DFT results

Calculations on a (110) slab of SrScCuSSe2 in Cmcm, #63 (7.5 Å film) with HSE06 yield an ionization energy of 5.4 eV.